ScInN2 [P2/m, #10], S_N center (site 4 of 4), 1 in 12
functional: DFT (PBEsol)
lattice parameter a: 5.646 Å
cell parameter along the b axis: 3.289 Å
lattice parameter c: 8.032 Å
average distance from the dopant site to its 6 nearest neighbors: 2.463 Å
volumetric strain based on volume per atom: 4.628 %

Ga4AlAs4Sb [Imm2, #44]
functional: DFT (PBE)
lattice parameter a: 4.136 Å
cell parameter along the b axis: 4.137 Å
lattice parameter c: 29.09 Å
calculated density: 4.853 g/cm³
nearest-neighbor distance averaged over all atoms: 2.516 Å
minimum atomic pair distance r_min: 2.495 Å